{"formula": "SiO2/Si3N4 stack", "case": "added Se atom (bonded to 3 Si at 2.41 to 2.50 Å; 3.7 Å into the amorphous Si3N4 from the interface) at an N dangling bond (backed by two Si) with Se in place of the N (charge -2; 3.7 Å into the amorphous Si3N4 from the interface) in a stack", "xc": "HSE", "remark": "one small model of the interface; atoms move off their sites", "IAO-derived net atomic charge q(Se) in the ground state [e]": -0.36}